Computed values

Compound; Symmetry; Case; Method; Result
(001) EuRu2Si2 surface; #139; top layer half a plane of Eu, then Si; r²SCAN; moment within spheres of topmost atoms (Eu) 6.84 μB
(001) Sr3Fe2O5 surface; #71; top layer O, then Sr; r²SCAN+U; moment within spheres of topmost atoms (Fe) 3.36 μB
(100) MgTaCoIr surface; #216; top layer half a plane of CoIr, then MgTa; r²SCAN; moment within spheres of topmost atoms (Co) 1.64 μB
(111) La2Cu2O5 surface; #55; top layer O (out of LaCuO), then La, Cu, O, O, LaCu (out of LaCuO) and O; r²SCAN; moment within spheres of topmost atoms (Cu) 0.53 μB
(10-11) CeMg2Ni9 surface; #166; top layer half a plane of Ce, then Ni; r²SCAN; moment within spheres of topmost atoms (Ce) 0.91 μB
Ag2VO(P2O7); #14; (011) surface, top layer half a plane of O, then half a plane of O and Ag2O; r²SCAN+U; moment within spheres of topmost atoms (V) 0.74 μB
C8H18Cu3N12O6S2; P-1; (1-10) surface, ending in H (out of HN) over half a plane of H, N (out of HN) and H; r²SCAN+rVV10; moment within spheres of topmost atoms (Cu) 0.61 μB
(001) ordered Sc2Te0.5Se0.5 surface; #11; top layer Te, then Sc; r²SCAN; moment within spheres of topmost atoms (Sc) 0.36 μB
(100) NiSb2O4 surface; #135; top layer SbO2 (out of Sb2O2), then Sb (out of Sb2O2) and O; r²SCAN+U; moment within spheres of topmost atoms (Ni) 1.67 μB
(01-1) C4H20MnN4O18V6 surface; #2; top layer H (out of O2H2), then half a plane of H, COH (out of C2OH2), half a plane of H, 2 N, CH (out of C2OH2), half a plane of H, VO2, H, O2H (out of O2H2) and O; r²SCAN+U+rVV10; moment within spheres of topmost atoms (Mn) 4.05 μB
(010) Fe3Si4 surface; #12; top layer Fe3Si4, then Fe3Si4; r²SCAN; moment within spheres of topmost atoms (Fe) 2.46 μB
(110) Gd2Ir3Al9 surface; #63; top layer Al, then GdIr2Al5; r²SCAN; moment within spheres of topmost atoms (Gd) 7.16 μB